Simulation summary

When CsKBi3 [Fmmm] is calculated with DFT (LDA) (remark: doubtful: it includes the strain energy of another functional's geometry), the formation energy is -0.31 eV/atom.
We ran hybrid DFT (HSE06) on Ba2ZnAl [Imm2] and found that its formation energy is -0.14 eV/atom.
We ran r2SCAN+rVV10+SOC on Au8Ge [I4/mmm] and found that its formation energy is 0.07 eV/atom.
When MoCoSi [F-43m] is calculated with PET-OMat-S (machine-learned potential), the formation energy is -0.20 eV/atom.
When Mo4Cr3WMn4Si4 [P-43m] is calculated with AM05 (remark: doubtful: it includes the strain energy of another functional's geometry), the formation energy is -0.20 eV/atom.
We ran vdW-DF on TaSnS2Se2 [P-3m1] (remark: doubtful: it includes the strain energy of another functional's geometry) and found that its formation energy is -0.59 eV/atom.
We ran PET-OMAD-S (machine-learned potential) on Al6N5Sb [R3] and found that its formation energy is -0.88 eV/atom.
When Ca4NiSe5 [R-3m] is calculated with MACE-MPA-0 (machine-learned potential), the formation energy is -1.55 eV/atom.